Calculated properties

Crystal & Symmetry & Functional & Energy separation ΔE to the next valence band [eV] \\
\hline
C₁₆H₁₁NO & P1̄, triclinic & r²SCAN+rVV10 & 0.16 \\
Cu3AuS2 & R-3m & r²SCAN & 0.00 \\
C₁₆H₁₄Cl₂O₃ & P2₁, monoclinic & r²SCAN+rVV10 & 0.00 \\
RbBaVS₄ & P2₁/m, monoclinic & r²SCAN+rVV10 & 0.07 \\
ZnGa₂Se₄ & P4̄2m, tetragonal & r²SCAN & 0.00 \\
CdSe & Pmmn & r²SCAN+rVV10 & 0.00 \\
Pb2B5O9I & Pnn2 & r²SCAN & 0.00 \\
PbIn₂Br₆ & R3, rhombohedral & r²SCAN+rVV10 & 0.83 \\